First-principles data

compound	space group	case	method	remark	result
FeNiTiZn	F-43m, #216	-	PBEsol+SOC	-	D(E) averaged from about 0.2 eV below to about 0.2 eV above EF 0.303 states/eV per atom
AuIn5Sc	P4/mmm, #123	under uniaxial strain of -1% in the [001] direction	r2SCAN+D3(BJ)-ATM	-	D(E) averaged from about 0.2 eV below to about 0.2 eV above EF 0.397 states/eV per atom; strain-induced change in total energy 0.338 meV per atom; σ (uniaxial, tension positive) -0.656 GPa
Pt3SSe3Te2	Cm, #8	ε_biax = +2% in the (001) plane, all other strains zero	rMS-RPBEl	-	D(E) averaged from about 0.2 eV below to about 0.2 eV above EF 0.305 states/eV per atom
Cu3Pd4Pt	Pmmm, #47	at the lattice parameters of PtAu4Cu3	hybrid DFT (HSE06)	-	D(E) averaged from about 0.2 eV below to about 0.2 eV above EF 0.563 states/eV per atom
Y2PdGe	P21/m	-	DFT-PBEsol	-	D(E) averaged from about 0.2 eV below to about 0.2 eV above EF 0.431 states/eV per atom
Mn4NbV3	Pmmm, #47	-	DFT (r2SCAN)	-	D(E) averaged from about 0.2 eV below to about 0.2 eV above EF 0.294 states/eV per atom
Al2FeHg2Mn3	Fmmm, #69	-	hybrid DFT (HSE06)	-	D(E) averaged from about 0.2 eV below to about 0.2 eV above EF 0.291 states/eV per atom; spin polarization near EF -11.43 %; max. atomic spin moment ms 4.285 Bohr magnetons
V8Al	Immm	-	DFT-PBEsol	doubtful: it relaxed to a cell whose proportions differ from the given one's by over 8%	D(E) averaged from about 0.2 eV below to about 0.2 eV above EF 1.338 states/eV per atom
Bi2NiO6Ru	P4/mmm, #123	-	DFT-PBEsol	-	D(E) averaged from about 0.2 eV below to about 0.2 eV above EF 0.536 states/eV per atom; spin polarization near EF -20.64 %; max. atomic spin moment ms 1.051 Bohr magnetons
Mg6Pt2Ag	P-3m1	-	HSE12s	-	D(E) averaged from about 0.2 eV below to about 0.2 eV above EF 0.307 states/eV per atom
Ca2ReRh3	R-3m, #166	-	AM05	-	D(E) averaged from about 0.2 eV below to about 0.2 eV above EF 0.538 states/eV per atom
Ni2AgSn4	R-3m	-	DFT-PBEsol	-	D(E) averaged from about 0.2 eV below to about 0.2 eV above EF 0.360 states/eV per atom
3R-TaSe2	R3m	-	MS-B86bl	-	D(E) averaged from about 0.2 eV below to about 0.2 eV above EF 0.768 states/eV per atom; ⟨vF⟩ 2.756 10⁵ m/s
TiZrNiSi3	Amm2	-	DFT (LDA)	-	D(E) averaged from about 0.2 eV below to about 0.2 eV above EF 0.577 states/eV per atom
Cu2Ni3Ru	P3m1, #156	-	GAM	-	D(E) averaged from about 0.2 eV below to about 0.2 eV above EF 1.234 states/eV per atom; spin polarization near EF -45.84 %; max. atomic spin moment ms 0.713 Bohr magnetons
Sc2RuAu	Fm-3m	on the lattice of Sc2RuPd	LAK	-	D(E) averaged from about 0.2 eV below to about 0.2 eV above EF 0.547 states/eV per atom; ⟨vF⟩ 5.955 10⁵ m/s
Al4NP2Sb	Amm2, #38	[010]–[001] shear strain: +4.5%	hybrid DFT (HSE06)	-	D(E) averaged from about 0.2 eV below to about 0.2 eV above EF 0.077 states/eV per atom
Ba2Pt	R-3m, #166	-	DFT-PBEsol	-	D(E) averaged from about 0.2 eV below to about 0.2 eV above EF 0.504 states/eV per atom; ⟨vF⟩ 4.313 10⁵ m/s
InPt2Ti2	P4/mbm, #127	-	LAK	-	D(E) averaged from about 0.2 eV below to about 0.2 eV above EF 0.607 states/eV per atom
Sr2Cu2CdGe3	Amm2	-	HISS	-	D(E) averaged from about 0.2 eV below to about 0.2 eV above EF 0.343 states/eV per atom
MoN2Nb	R-3m, #166	-	DFT (r2SCAN)	-	D(E) averaged from about 0.2 eV below to about 0.2 eV above EF 0.671 states/eV per atom; ⟨vF⟩ 5.274 10⁵ m/s
Ca2InO6W	Fm-3m, #225	at 6 GPa	DFT (LDA)	doubtful: the average over energy may be far from the value at the Fermi level itself, and can even change the other way	D(E) averaged from about 0.2 eV below to about 0.2 eV above EF 0.698 states/eV per atom
Ag7Ni	C2/m, #12	-	DFT-PBEsol	-	D(E) averaged from about 0.2 eV below to about 0.2 eV above EF 0.404 states/eV per atom; G_VRH 35.88 GPa; E_VRH 98.40 GPa; Poisson's ratio (Voigt–Reuss–Hill average) 0.371; longitudinal sound velocity vl (polycrystalline) 4.057 km/s; transverse sound velocity vt of the polycrystalline aggregate 1.835 km/s
Zr2ZnAl	Pmmm	-	DFT-PBEsol	-	D(E) averaged from about 0.2 eV below to about 0.2 eV above EF 0.701 states/eV per atom; ⟨vF⟩ 3.570 10⁵ m/s; G_VRH 44.60 GPa; E_VRH 117.9 GPa; Poisson's ratio (Voigt–Reuss–Hill average) 0.322; longitudinal sound velocity vl (polycrystalline) 5.211 km/s
C3W2Zr	Immm, #71	at the lattice parameters of ZrTa2C3	rev-vdW-DF2	-	D(E) averaged from about 0.2 eV below to about 0.2 eV above EF 0.451 states/eV per atom
C2Pd6Si	P-6, #174	-	DFT (LDA)	-	D(E) averaged from about 0.2 eV below to about 0.2 eV above EF 0.314 states/eV per atom
CrRh2Te4	C2/m	-	v2-sregTM	-	D(E) averaged from about 0.2 eV below to about 0.2 eV above EF 0.567 states/eV per atom; spin polarization near EF -4.17 %; max. atomic spin moment ms 3.069 Bohr magnetons
TaTi2	Fd-3m, #227	-	r2SCAN+SOC	-	D(E) averaged from about 0.2 eV below to about 0.2 eV above EF 1.377 states/eV per atom; max. atomic spin moment ms 0.679 Bohr magnetons; maximum absolute local orbital moment 0.045 Bohr magnetons
CoCuAl5	R3m	-	DFT (r2SCAN)	-	D(E) averaged from about 0.2 eV below to about 0.2 eV above EF 0.353 states/eV per atom; spin polarization near EF -23.86 %; max. atomic spin moment ms 1.041 Bohr magnetons
CdPd7	Fm-3m, #225	-	rSCAN	doubtful	D(E) averaged from about 0.2 eV below to about 0.2 eV above EF 1.508 states/eV per atom
Br2O2Te	P4/mmm, #123	-	rSCAN	-	D(E) averaged from about 0.2 eV below to about 0.2 eV above EF 0.516 states/eV per atom
Al4RuTi3	P4/mmm, #123	at the lattice parameters of RuCu3Al4	hybrid DFT (HSE06)	-	D(E) averaged from about 0.2 eV below to about 0.2 eV above EF 0.416 states/eV per atom; G_VRH 55.14 GPa; E_VRH 153.5 GPa; elastic stiffness coefficient c11 371.0 GPa; elastic stiffness coefficient c12 99.00 GPa; elastic stiffness coefficient c13 240.2 GPa